According to PET-OMat-S (machine-learned potential), InAl2PSb2 (Imm2) has a compression modulus of 52 GPa.